DFT results

We ran LAK on Al in place of Hf in the a-HfO2 stack between TiN(001) electrodes (6-fold O-coordinated site in a-HfO2, 8.8 Å from the electrode's outermost plane at interface 2, 8.6×10¹³ cm⁻²) (remark: one site in one model; not checked against measurements) and found that its ΔH_f at the electrode Fermi level vs. fcc Al and hcp Hf is 0.89 eV.